When a surface Co atom (bonded to H and 7 Si; 0.5 Å below the adsorbate-free surface's top heavy atom; one of 2 alike) beside reacted trisilylamine (split into H7NSi3 (on Co and Si), H (on Co) and H (on Co and Si)) on bare CoSi2(111), ending in a Si-Co-Si trilayer (coverage 0.91 per nm²) is calculated with r2SCAN ΔSCF on r2SCAN+rVV10 geometries (remark: its lab check passed, but had no case like this; other products may be lower), the Co 2p3/2 CLS relative to the substrate component is -0.01 eV, the initial-state contribution to the Co 2p3/2 core-level shift relative to the substrate peak is 0.12 eV and the Co 2p3/2 core-level shift from the substrate line (final-state part only) is -0.13 eV.